Calculated properties

[r2SCAN] indium-doped wurtzite Al₀.₇₅Sc₀.₂₅N (12.5% of cation sites), zero stress, one Al₃₀Sc₁₂In₆N₄₈ special quasirandom structure (SQS): static permittivity perpendicular to c (at fixed strain) = 9.51, static permittivity along c (at fixed strain) = 12.22
[r2SCAN+rVV10] magnesium-doped wurtzite ZnO (16.7% of cation sites), (0001)-oriented film at -3% biaxial strain, single Zn₄₀Mg₈O₄₈ special quasirandom structure (remark: not checked against measurements): static permittivity perpendicular to c (at fixed strain) = 7.62, static permittivity along c (at fixed strain) = 8.17
[LDA] wurtzite GaN with Mg on 16.7% of the cation sites and Si on 16.7% of the cation sites, stress-free, one quasi-random Ga32Mg8Si8N48 cell (remark: not checked against measurements): static permittivity perpendicular to c (at fixed strain) = 9.71, static permittivity along c (at fixed strain) = 10.70
[PBEsol] GaN in the B4 (wurtzite) structure, (0001) film, biaxial in-plane strain of +3% (remark: not checked against measurements): static permittivity perpendicular to c (at fixed strain) = 11.23, static permittivity along c (at fixed strain) = 11.63
[r2SCAN+rVV10] aluminum-doped wurtzite ZnO (12.5% of the cation sites) with 6.25% compensating cation vacancies, zero stress, one Zn₃₉Al₆O₄₈ special quasirandom structure (SQS) (remark: not checked against measurements): static permittivity perpendicular to c (at fixed strain) = 8.28, static permittivity along c (at fixed strain) = 9.73
[r2SCAN+rVV10] wurtzite AlN co-doped with Ca (8.33% of cation sites) and Zr (8.33% of cation sites), zero stress, one Al₄₀Ca₄Zr₄N₄₈ special quasirandom structure (SQS): static permittivity perpendicular to c (at fixed strain) = 9.01, static permittivity along c (at fixed strain) = 11.29
[LDA] wurtzite Al0.75Sc0.25N with Be on 12.5% of the cation sites and compensating vacancies on 4.17% of the N sites, stress-free, one quasi-random Al30Sc12Be6N46 cell: static permittivity perpendicular to c (at fixed strain) = 9.96, static permittivity along c (at fixed strain) = 14.38
[HSE06] wurtzite Al₀.₇₅Sc₀.₂₅N co-doped with Mg (2.08% of cation sites) and Zr (2.08% of cation sites), zero stress, one Al₃₄Sc₁₂ZrMgN₄₈ special quasirandom structure (SQS): static permittivity perpendicular to c (at fixed strain) = 9.08, static permittivity along c (at fixed strain) = 12.21
[PBEsol] wurtzite GaN with In on 25% of the cation sites, stress-free, one quasi-random Ga36In12N48 cell (remark: not checked against measurements): static permittivity perpendicular to c (at fixed strain) = 11.14, static permittivity along c (at fixed strain) = 12.38
[r2SCAN+rVV10] wurtzite AlN co-doped with Zn (16.7% of cation sites) and Zr (16.7% of cation sites), (0001)-oriented film at -1% biaxial strain, single Al₃₂Zn₈Zr₈N₄₈ special quasirandom structure (remark: not checked against measurements): static permittivity perpendicular to c (at fixed strain) = 9.98, static permittivity along c (at fixed strain) = 13.32
[LDA] silicon-doped wurtzite GaN (12.5% of the cation sites) with 4.17% compensating cation vacancies, zero stress, one Ga₄₀Si₆N₄₈ special quasirandom structure (SQS) (remark: not checked against measurements): static permittivity perpendicular to c (at fixed strain) = 9.74, static permittivity along c (at fixed strain) = 10.74
[r2SCAN+rVV10] indium-doped wurtzite AlN (16.7% of cation sites), zero stress, one Al₄₀In₈N₄₈ special quasirandom structure (SQS): static permittivity perpendicular to c (at fixed strain) = 8.40, static permittivity along c (at fixed strain) = 9.78
[LDA] wurtzite GaN co-doped with Li (4.17% of cation sites) and Nb (4.17% of cation sites), zero stress, one Ga₄₄Li₂Nb₂N₄₈ special quasirandom structure (SQS) (remark: not checked against measurements): static permittivity perpendicular to c (at fixed strain) = 10.44, static permittivity along c (at fixed strain) = 11.90
[HSE06] lanthanum-doped wurtzite Al₀.₈₃Sc₀.₁₇N (2.08% of cation sites), zero stress, one Al₃₉Sc₈LaN₄₈ special quasirandom structure (SQS): static permittivity perpendicular to c (at fixed strain) = 8.91, static permittivity along c (at fixed strain) = 11.20
[LDA] gallium-doped wurtzite Al₀.₇₅Sc₀.₂₅N (8.33% of cation sites), (0001)-oriented film at -2% biaxial strain, single Al₃₂Sc₁₂Ga₄N₄₈ special quasirandom structure (remark: not checked against measurements): static permittivity perpendicular to c (at fixed strain) = 9.35, static permittivity along c (at fixed strain) = 11.43
[r2SCAN+rVV10] wurtzite AlN with Mg on 8.33% of the cation sites and Zr on 8.33% of the cation sites, (0001) film at +3% biaxial strain, one quasi-random Al40Mg4Zr4N48 cell (remark: not checked against measurements): static permittivity perpendicular to c (at fixed strain) = 9.14, static permittivity along c (at fixed strain) = 12.45
[r2SCAN] wurtzite AlN with Lu on 16.7% of the cation sites, (0001) film at +3% biaxial strain, one quasi-random Al40Lu8N48 cell (remark: not checked against measurements): static permittivity perpendicular to c (at fixed strain) = 9.20, static permittivity along c (at fixed strain) = 11.92
[PBEsol] wurtzite ZnO with Li on 25% of the cation sites and Sc on 25% of the cation sites, stress-free, one quasi-random Zn24Li12Sc12O48 cell (remark: not checked against measurements): static permittivity perpendicular to c (at fixed strain) = 9.49, static permittivity along c (at fixed strain) = 16.85
[PBEsol] wurtzite AlN co-doped with Ga (8.33% of cation sites) and La (8.33% of cation sites), zero stress, one Al₄₀Ga₄La₄N₄₈ special quasirandom structure (SQS): static permittivity perpendicular to c (at fixed strain) = 10.35, static permittivity along c (at fixed strain) = 12.05
[r2SCAN] magnesium-doped wurtzite ZnO (66.7% of cation sites), (0001)-oriented film at -3% biaxial strain, single Mg₃₂Zn₁₆O₄₈ special quasirandom structure (remark: not checked against measurements): static permittivity perpendicular to c (at fixed strain) = 6.00, static permittivity along c (at fixed strain) = 6.68
[LDA] scandium-doped wurtzite GaN, 16.7% of cation sites, column-ordered along the c direction, Ga₄₀Sc₈N₄₈ supercell, cell shape and volume relaxed to zero stress (remark: not checked against measurements): static permittivity perpendicular to c (at fixed strain) = 10.38, static permittivity along c (at fixed strain) = 11.85
[r2SCAN+rVV10] wurtzite GaN co-doped with Mg (6.25% of cation sites) and W (2.08% of cation sites), zero stress, one Ga₄₄Mg₃WN₄₈ special quasirandom structure (SQS) (remark: not checked against measurements): static permittivity perpendicular to c (at fixed strain) = 9.94, static permittivity along c (at fixed strain) = 11.23
[PBEsol] wurtzite AlN with Ca on 4.17% of the cation sites and Hf on 4.17% of the cation sites, stress-free, one quasi-random Al44Ca2Hf2N48 cell: static permittivity perpendicular to c (at fixed strain) = 8.71, static permittivity along c (at fixed strain) = 10.81
[r2SCAN] wurtzite AlN with Mg on 16.7% of the cation sites and Si on 16.7% of the cation sites, (0001) film at +2% biaxial strain, one quasi-random Al32Mg8Si8N48 cell (remark: not checked against measurements): static permittivity perpendicular to c (at fixed strain) = 8.58, static permittivity along c (at fixed strain) = 9.77
[r2SCAN+rVV10] scandium-doped wurtzite AlN (33.3% of cation sites), (0001)-oriented film at -2% biaxial strain, single Al₃₂Sc₁₆N₄₈ special quasirandom structure (remark: not checked against measurements): static permittivity perpendicular to c (at fixed strain) = 9.23, static permittivity along c (at fixed strain) = 11.62
[r2SCAN+rVV10] wurtzite AlN with La on 16.7% of the cation sites, with the dopants filling whole columns along c, stress-free, Al40La8N48 cell: static permittivity perpendicular to c (at fixed strain) = 11.53, static permittivity along c (at fixed strain) = 11.98
[PBEsol] silicon-doped wurtzite Al₀.₇₅Sc₀.₂₅N (6.25% of the cation sites) with 2.08% compensating cation vacancies, zero stress, one Al₃₂Sc₁₂Si₃N₄₈ special quasirandom structure (SQS): static permittivity perpendicular to c (at fixed strain) = 9.82, static permittivity along c (at fixed strain) = 13.14
[LDA] Si,C-codoped wurtzite Al₀.₇₅Sc₀.₂₅N with 2.08% of the cation sites occupied by Si and 2.08% of the anion sites by C, zero stress, one Al₃₅Sc₁₂SiCN₄₇ special quasirandom structure (SQS): static permittivity perpendicular to c (at fixed strain) = 9.51, static permittivity along c (at fixed strain) = 12.88
[PBEsol] lutetium-doped wurtzite GaN (8.33% of cation sites), (0001)-oriented film at 0% biaxial strain, single Ga₄₄Lu₄N₄₈ special quasirandom structure (remark: not checked against measurements): static permittivity perpendicular to c (at fixed strain) = 10.40, static permittivity along c (at fixed strain) = 11.76
[r2SCAN+rVV10] germanium-doped wurtzite GaN (6.25% of the cation sites) with 2.08% compensating cation vacancies, zero stress, one Ga₄₄Ge₃N₄₈ special quasirandom structure (SQS) (remark: not checked against measurements): static permittivity perpendicular to c (at fixed strain) = 9.74, static permittivity along c (at fixed strain) = 10.67
[PBEsol] wurtzite AlN co-doped with Li (12.5% of cation sites) and P (12.5% of cation sites), zero stress, one Al₃₆Li₆P₆N₄₈ special quasirandom structure (SQS): static permittivity perpendicular to c (at fixed strain) = 10.10, static permittivity along c (at fixed strain) = 12.07
[r2SCAN+rVV10] wurtzite AlN with Ca on 25% of the cation sites and Zr on 25% of the cation sites, stress-free, one quasi-random Al24Ca12Zr12N48 cell: static permittivity perpendicular to c (at fixed strain) = 11.41, static permittivity along c (at fixed strain) = 16.28